Calculated properties

formula; case; method; remark; In 3d core-level shift (CLS) from the mean In binding energy in the pristine film [eV]
a-InGaZnO4 (low density, 5.53 g/cc); "In atom (neighbours O at 2.15, 2.18, 2.20, 2.23 and 2.33 Å; H at 1.84 Å; nearest metal In at 3.15 Å; 1.84 Å from the defect) at interstitial H (charge -1; as H on metal; nearest metals In at 1.8 Å, In at 2.3 Å, Ga at 3.2 Å, Zn at 3.5 Å and Ga at 3.5 Å)"; r²SCAN ΔSCF; "not checked against measurements; a learned potential made the glass; usually not the lowest form at this charge; without the cell's charged background, about 0.2 eV higher per unit of positive charge"; -0.30
amorphous InGaO_x (In/Ga = 3/1); "In atom (neighbours O at 2.06, 2.11, 2.16, 2.25 and 2.32 Å; H at 1.89 Å; nearest metal In at 3.26 Å; 1.89 Å from the defect) at interstitial H (charge -1; as H on metal; nearest metals In at 1.9 Å, In at 2.0 Å, Ga at 3.0 Å, In at 3.1 Å and In at 3.4 Å)"; LAK ΔSCF on r²SCAN geometries; "not checked against measurements; a learned potential made the glass; usually not the lowest form at this charge; includes a lasting rearrangement of the glass; without the cell's charged background, about 0.2 eV higher per unit of positive charge"; -0.54
am-In2O3; "In atom (neighbours O at 2.14, 2.15, 2.17, 2.20 and 2.20 Å; nearest metal In at 3.12 Å; 2.14 Å from the defect) at an O vacancy (charge +2; the missing O was bonded to 3 In; nearest metals In at 2.1 Å, In at 2.5 Å, In at 3.3 Å, In at 3.4 Å and In at 3.5 Å)"; r²SCAN ΔSCF; "not checked against measurements; a learned potential made the glass; includes a lasting rearrangement of the glass; without the cell's charged background, about 0.2 eV higher per unit of positive charge"; 0.68
amorphous phase of In-Ga-Zn-O with 3:1:2 cation stoichiometry; "In atom (neighbours O at 2.06, 2.06, 2.11 and 2.14 Å; nearest metal Zn at 3.19 Å; 2.31 Å from the defect) at an O vacancy (charge +2; the missing O was bonded to 2 In and 1 Ga; nearest metals In at 2.3 Å, In at 2.4 Å, Ga at 2.6 Å, Zn at 3.4 Å and Ga at 3.5 Å)"; LAK ΔSCF on r²SCAN geometries; "not checked against measurements; a learned potential made the glass; without the cell's charged background, about 0.2 eV higher per unit of positive charge"; 0.86